Simulation summary

DFT (r2SCAN) gives La2PtPdP2 [P-6m2] an a-axis length of 4.248 Å and a c-axis length of 8.127 Å.
DFT (r2SCAN) gives the point defect Sr_Ba in BaNb4O6 [P4/mmm] (on 1 of 4 sublattice sites) an a-axis length of 4.188 Å, a c-axis length of 8.185 Å, an average nearest-neighbor distance at the 12-coordinate dopant site of 2.883 Å and a relative change in volume per atom of -0.575 %.